Computed values

crystal & symmetry & case & method & ΔE$_{sub}$ [eV] \\
\hline
Al$_{4}$Au$_{3}$IrLa$_{2}$ & C222 & point defect $\mathrm{Ag_{Au}}$ (4-fold site), 1 in 9 & SOGGA & 0.78 \\
Ga$_{2}$S$_{2}$Te & I4$_{1}$md & point defect $\mathrm{Fe_{Ga}}$, 1 in 16 & DFT-HSE06 & 0.91 \\
Nb4VC5 & C2/m & B substituting for C (next to 4 Nb and 2 V), 1 in 15 & MACE-MPA-0 (machine-learned potential) & -0.32 \\
Ba2In2O5 & Ima2 & Ga substituting for In (6-fold site), 1 in 8 & PET-MAD-S 1.6 (machine-learned potential) & -0.17 \\